First-principles data

At the DD-RSH-CAM level, an erbium atom occupying an aluminum lattice site (Er<sub>Al</sub>) in CuAu-I AlAs<sub>2</sub>Ga (ordered phase of the alloy) shows a closest erbium–arsenic distance, charge state 0 of 2.70 Å and an erbium displacement from the lattice site in the 0 charge state of 0.03 Å.